Simulation summary

BiSrRbBr$_{6}$ in P312, #149 by CAM-B3LYP => bulk modulus 10 GPa
FeMnSi$_{8}$ in Cmmm, #65 by PBEsol => density of states within about 0.4 eV of the Fermi level 0.454 states/eV per atom, spin polarisation near the Fermi level -5.07 %, shear modulus (Hill average) 80.52 GPa, Young's modulus (Hill average) 204.9 GPa, highest zone-centre vibration of the computed cell 446.2 cm⁻¹, largest spin moment on one atom 0.283 μB